Calculations on a monoclinic ordered Ga₀.₂Al₀.₈P₀.₈As₀.₂(010) slab (Cm, no. 8) (5.8-Å-thick slab) with DFT-PBEsol yield an electron affinity (EA) of 5.20 eV.
With DFT-r2SCAN, we obtain for the (010) surface of Pb3Zn2S2Te3 (Cm) (8.2 Å film) an electron affinity (EA) of 3.76 eV.
With HSE12, we obtain for the (110) surface of BeCd2O3 (Cmc21) (15.0 Å film) an electron affinity (EA) of 4.21 eV.
With DFT-PBEsol, we obtain for a tetragonal Pb₂OF₂(100) slab (P4₂/nmc, no. 137) (12.3-Å-thick slab) an electron affinity (EA) of 3.24 eV.
With DFT-PBEsol, we obtain for Co replacing Ga (CoGa) (6-fold site) in a sheet of Ga₂S₃ (substitution level 1/16) (remark: doubtful) an electron affinity (EA) of 4.94 eV.
Calculations on a 2D sheet of ordered GaTe₀.₅S₀.₅ with DFT-r2SCAN (remark: doubtful) yield an electron affinity (EA) of 3.72 eV.
With r²SCAN+rVV10, we obtain for the (010) surface of Zr2NiS4 (Cm) (9.1 Å film) an electron affinity (EA) of 4.44 eV.
With optPBE-vdW, we obtain for the (010) surface of Sr2ScNbO6 (P21/c) (11.4 Å film) an electron affinity (EA) of 2.98 eV.
Calculations on a monoclinic Cu₂SiS₃(010) slab (16.6-Å-thick slab) with MGGAC yield an electron affinity (EA) of 4.66 eV.
Calculations on the (100) surface of Rh₂O₃(II) (14.5-Å-thick slab) with DFT-HSE06 yield an electron affinity (EA) of 3.36 eV.
Calculations on a 2D sheet of monoclinic PbGeI₄ (C2/m, no. 12) (thickness of 4 layers) with DFT-HSE06 yield an electron affinity (EA) of 3.69 eV.
With DFT-r2SCAN, we obtain for the (001) surface of aragonite CaCO3 (Pnma) (15.9 Å film) an electron affinity (EA) of 0.47 eV.